DFT results

With HSE06 hybrid DFT, we obtain for O_i near the a-HfO2/a-In2O3 interface (layer: amorphous In2O3, distance from interface 2: 5.0 Å, bonded atoms: 2 In + 1 O (charge +2), 3 In (charge -2)) (remark: one site in one model; a metastable level; the glass itself may hold the carrier; includes a wider rearrangement of the stack; not converged with the cell's size; this method missed its lab check; includes rebonding) a vertical level above valence band of amorphous In2O3 (charge -1 to -2) of 3.14 eV, a relaxation energy after the vertical transition (charge -1 to -2) of 1.59 eV, a vertical level above valence band of amorphous In2O3 (charge -2 to -1) of 0.42 eV, a relaxation energy after the vertical transition (charge -2 to -1) of 1.13 eV and a mass-weighted displacement ΔQ between the charge states (-1/-2) of 8.9 amu^½ Å.